r2SCAN+rVV10 predicts that cerium-doped HfO2 in the polar Pca2_1 phase, Ce on 12.5% of cation sites (0% biaxial strain relative to the polar phase's (001) plane, lowest-energy orientation for this phase, one Hf28Ce4O64 SQS cell) has an effective coordination number (ECN) of Ce of 6.7, a mean bond length around Ce of 2.268 angstrom, an effective coordination number (ECN) of Hf of 6.8, a mean bond length around Hf of 2.136 angstrom, an effective coordination number (ECN) of O of 3.4 and a mean bond length around O of 2.146 angstrom.

r2SCAN+rVV10 predicts that antipolar o-Hf0.5Zr0.5O2 (Pbca) with Ce substituted at 6.25% of the cation sites (+3% biaxial strain relative to the polar phase's (001) plane, lowest-energy orientation for this phase, one Hf15Zr15Ce2O64 SQS cell) has an effective coordination number (ECN) of Ce of 6.7, a mean bond length around Ce of 2.285 angstrom, an effective coordination number (ECN) of Hf of 6.8, a mean bond length around Hf of 2.159 angstrom, an effective coordination number (ECN) of Zr of 6.8 and a mean bond length around Zr of 2.172 angstrom.